Calculated properties

At the a collision-limit estimate on ωB97M-V//PBE0-D3(BJ) with Lindemann falloff level, the gas-phase reaction Ru(CH2CHCHCH2)(CO)3 → Ru(CH2CHCHCH2)(CO)2 + CO (remark: not checked against measurements) shows a log10 of the upper-bound first-order rate constant (s⁻¹) at 300 °C under 100 Pa of N₂ of 3.8.

At the transition-state theory on r2SCAN-D4//PBE0-D3(BJ) with Lindemann falloff level, the gas-phase reaction Al(CH3CH(CH2)CH3)2(EtCp) → Al(CH3CH(CH2)CH3)(EtCp)(CH3) + CH3CHCH2 (remark: the same calculation in ωB97M-V missed its lab check on main-group rates; a bond opens before this saddle, over an unknown barrier) shows a log10 of the upper-bound first-order rate constant (s⁻¹) at 300 °C under 100 Pa of N₂ of -1.6.

At the a collision-limit estimate on PBE0-D3(BJ) with Lindemann falloff level, the gas-phase reaction BH3 → BH2 + H (remark: not checked against measurements) shows a log10 of the upper-bound first-order rate constant (s⁻¹) at 300 °C under 100 Pa of N₂ of -27.0.

According to a collision-limit estimate on ωB97M-V//PBE0-D3(BJ) with Lindemann falloff, the gas-phase reaction Hf(CH3O)(MeCp)2(CH3) → Hf(MeCp)2(CH3) + CH3O (remark: not checked against measurements) has a log10 of the upper-bound first-order rate constant (s⁻¹) at 300 °C under 100 Pa of N₂ of -21.0.

According to a collision-limit estimate on ωB97M(2)//PBE0-D3(BJ) with Lindemann falloff, the gas-phase reaction AlH(CH3)Cl → Al(CH3)Cl + H (remark: not checked against measurements) has a log10 of the upper-bound first-order rate constant (s⁻¹) at 300 °C under 100 Pa of N₂ of -15.9.

At the a collision-limit estimate on r2SCAN-D4//PBE0-D3(BJ) with Lindemann falloff level, the gas-phase reaction SiBrCl3 → SiBrCl2 + Cl (remark: not checked against measurements) shows a log10 of the upper-bound first-order rate constant (s⁻¹) at 300 °C under 100 Pa of N₂ of -22.9.

According to a collision-limit estimate on r2SCAN-D4//PBE0-D3(BJ) with Lindemann falloff, the gas-phase reaction Al(N(CH3)2)2(CH3) → Al(N(CH3)2)(CH3N)(CH3) + CH3 (remark: not checked against measurements) has a log10 of the upper-bound first-order rate constant (s⁻¹) at 300 °C under 100 Pa of N₂ of -9.5.

At the a collision-limit estimate on CCSD(T)//PBE0-D3(BJ) with Lindemann falloff level, the gas-phase reaction Al(MeCp)Cl2 → Al(MeCp)Cl + Cl (remark: not checked against measurements) shows a log10 of the upper-bound first-order rate constant (s⁻¹) at 300 °C under 100 Pa of N₂ of -25.8.

At the a collision-limit estimate on ωB97M-V//PBE0-D3(BJ) with Lindemann falloff level, the gas-phase reaction TaBr5 → TaBr4 + Br (remark: not checked against measurements) shows a log10 of the upper-bound first-order rate constant (s⁻¹) at 300 °C under 100 Pa of N₂ of -5.7.

At the a collision-limit estimate on ωB97M-V//PBE0-D3(BJ) with Lindemann falloff level, the gas-phase reaction SiH3Cl → SiH2Cl + H (remark: not checked against measurements) shows a log10 of the upper-bound first-order rate constant (s⁻¹) at 300 °C under 100 Pa of N₂ of -20.9.

At the a collision-limit estimate on ωB97M-V//PBE0-D3(BJ) with Lindemann falloff level, the gas-phase reaction Cu(iPr-amd) → Cu + iPr-amd (iPr-amd: N,N'-diisopropylacetamidinate) (remark: not checked against measurements) shows a log10 of the upper-bound first-order rate constant (s⁻¹) at 300 °C under 100 Pa of N₂ of -7.6.

At the transition-state theory on CCSD(T)//ωB97M-V with Lindemann falloff level, the gas-phase reaction Si3H8 → Si2H6 + SiH2 (remark: the same calculation in ωB97M-V missed its lab check on main-group rates; the saddle lies below the separated products) shows a log10 of the upper-bound first-order rate constant (s⁻¹) at 300 °C under 100 Pa of N₂ of -3.5.

At the a collision-limit estimate on CCSD(T)//PBE0-D3(BJ) with Lindemann falloff level, the gas-phase reaction WI3 → WI2 + I (remark: not checked against measurements) shows a log10 of the upper-bound first-order rate constant (s⁻¹) at 300 °C under 100 Pa of N₂ of -13.3.

At the a collision-limit estimate on CCSD(T)//PBE0-D3(BJ) with Lindemann falloff level, the gas-phase reaction CH2CHOH → CH2CHO + H (remark: not checked against measurements) shows a log10 of the upper-bound first-order rate constant (s⁻¹) at 300 °C under 100 Pa of N₂ of -16.3.

According to a collision-limit estimate on r2SCAN-D4//PBE0-D3(BJ) with Lindemann falloff, the gas-phase reaction Zr(CH3O)(MeCp)2(CH3) → Zr(CH3O)(MeCp)2 + CH3 (remark: not checked against measurements) has a log10 of the upper-bound first-order rate constant (s⁻¹) at 300 °C under 100 Pa of N₂ of -1.6.

According to a collision-limit estimate on CCSD(T)//PBE0-D3(BJ) with Lindemann falloff, the gas-phase reaction CH2C(NH2)NH2 → CH2C(NH)NH2 + H (remark: not checked against measurements) has a log10 of the upper-bound first-order rate constant (s⁻¹) at 300 °C under 100 Pa of N₂ of -15.5.